DFT results

Crystal & Symmetry & Case & Theory & Remark & Result \\
\hline
decomposition of Al(CH3)2Cl* to Al(CH3)2* + Cl* over Al/Ir-terminated IrAl(110) in the presence of coadsorbed PF3 (2.9 nm⁻²) & - & 1.02 nm² of surface per periodic cell & harmonic transition-state theory on RPBE//rev-vdW-DF2 & no saddle was found on the path; may be too fast, as any rise to the separated fragments isn't counted & log10(reaction probability per collision from the gas) at 300 °C, site blocking by the layer ignored -8.7 \\
reaction Ti(CH3)2Cp2* → Ti(CH2)(CH3)Cp2* + H* on Si-terminated C54-TiSi2(111) precovered with 17.6 Ti per nm² & - & 1.82 nm² of surface per periodic cell & RPBE//rev-vdW-DF2 & the program warned about an electronic state; it may split as it lands & energy barrier for the surface reaction from the adsorbed initial state 0.32 eV \\
wurtzite ZnS with Ca on 25% of the cation sites & - & stress-free, one quasi-random Zn36Ca12S48 cell, single domain & r2SCAN+rVV10 & not checked against measurements; uncertain, as one strain is very soft & piezoelectric coefficient d33 17.1 pm/V; piezoelectric coefficient d31 -9.2 pm/V; piezoelectric coefficient d15 -13.2 pm/V \\
α-quartz SiO2 & P3221 & Ga on Si's site next to Zr on Si's site, net spin 1 μB at charge 0 and 0 μB at charge -1 & HSE & the pair isn't bound at some charges; the carrier changes its orbital on the way; such barriers missed their lab check, and real ones can be far lower & Marcus activation energy for hole capture by the defect in charge state -1 0.01 eV \\
GaN capped with Si3N4 on its polar surfaces & - & N atom (bonded to 3 Si at 1.75 to 1.95 Å; 2.4 Å from the defect's centre; 3.6 Å into the amorphous Si3N4 from the interface at the N face (000-1) of GaN) at interstitial H (charge +1; 1.9 Å into the amorphous Si3N4 from the interface at the N face (000-1) of GaN) in a stack & r2SCAN ΔSCF on HSE06 geometries & atoms' shifts narrowly missed their lab check; one small model of the interface & change in the same atom's N 1s binding energy on introducing the defect 0.84 eV \\
a-InGaZnO (In:Ga:Zn = 2:3:1) & - & O atom (bonded to 3 In and 1 Ga; 3.52 Å from the defect) at an O vacancy holding one H (charge -1; as H on metal; the missing O was bonded to 1 In and 2 Ga; nearest metals In at 1.8 Å, Ga at 1.8 Å, Ga at 2.4 Å, Zn at 2.8 Å and In at 2.9 Å) & HSE06 on r2SCAN geometries & such values missed their lab check; a learned potential made the glass; metals trap two of the electrons, and in HSE06 such forms are almost never as stable as charge +1 & ¹⁷O QCC (C_Q) 2.80 MHz \\
bare InAs(110) & - & recoil ejection of As from the surface, kick along the outward normal to the As atom, which has 3 As-In bonds to the surface and is outermost, 1.57 nm² cell at 0 K & r²SCAN & - & mean As–In anchoring bond length, pre-kick 2.63 angstrom; pre-kick Bader charge of the kicked As -0.66 e; mean Bader charge ⟨q_In⟩ of its bonding partners before the recoil 0.73 e \\
zinc and tungsten co-doped tetragonal-phase ZrO2 (P42/nmc), at 6.25% and 6.25% of cation sites, respectively & - & fully relaxed, single Zr28Zn2W2O64 SQS & r2SCAN+rVV10 & - & crystal volume per cation-sublattice site 33.68 Å³ \\
decomposition of C2H2* to CHC* and H* on the Sc/Si-terminated (010) surface of ScSi indexed with c < a < b & - & - & RPBE//rev-vdW-DF2 & not checked against measurements & ΔrE for separately adsorbed species 0.09 eV \\
hydroxylated bixbyite In2O3(111) surface with a bridging OH density of 3.4 nm⁻² & - & reaction O-H* + O-In(NMe2)2* → (O)2In(NMe2)* + HNMe2 (later ligand exchange; following O-H* + In(NMe2)3 → O-In(NMe2)2* + HNMe2; the grafted In is bonded to two O of the surface), cell cross-section 1.78 nm² parallel to the surface & HSE06-D3(BJ)//r2SCAN+rVV10 & not checked against measurements; other bonds change too & reaction energy ΔEr to the isolated products 2.30 eV; product desorption energy 2.24 eV \\
Janus monolayer of TaOClBr (NbOI2-type) with Cl facing up and Br facing down & - & paraelectric reference structure, lattice constants of the ferroelectric phase & r²SCAN & not checked against measurements; it has no polar well & energy relative to the polar phase 0.02 meV per 8-atom cell \\
complex formation step Ag(NO3)(H2O)3 + NO3⁻ ⇄ Ag(NO3)2(H2O)2⁻ + H2O in aqueous medium & - & ligand, in any protonation state: nitrate & r2SCAN-D4/SMD//B3LYP-D4 with no outer waters & the same calculation in ωB97M-V/SMD missed its lab check; the method's mean absolute error on like measurements is 10.1 log units & decadic logarithm of the complexation constant at 25 °C -0.1 \\